Formula  Case  Theory  Remark  Transition level above valence band (0/-1) [eV]  Transition level below conduction band (0/-1) [eV]
β-silicon nitride  oxygen incorporated on the nitrogen sublattice adjacent to aluminum incorporated on the silicon sublattice, on N bonded to 3 Si at 1.73 Å on average, magnetization 0 μB per cell at charge 0 and 1 μB per cell at charge -1  r2SCAN  one charge is never the lowest (negative U); this method missed its lab check  4.57  0.42